Computed values

1. ZnInGaO4 [R3m, no. 160], tungsten-for-gallium substitution, ordered model, charge +3, no free-carrier scattering, 1e20 defects/cm³, averaged over directions: HSE06 (partly with r2SCAN force constants) + T-matrix and Boltzmann transport (remark: the same calculation in r2SCAN missed its lab check on dopants that give free carriers; the defect's scattering is probably a little low; the real, disordered material conducts heat much less well) 300 K lattice thermal conductivity with phonon MFPs boundary-limited to 20 nm 4.50 W/(m·K), 300 K lattice thermal conductivity with phonon MFPs boundary-limited to 100 nm 7.26 W/(m·K), 300 K lattice thermal conductivity with phonon MFPs boundary-limited to 1000 nm 12.0 W/(m·K)